* CuCdHfSnO6 (R3): PBEsol (remark: doubtful: the cell and its end members may not have kept one structure) mixing energy relative to CuCdSn2O6 and CuCdHf2O6 in the R3 structure 17.76 meV/atom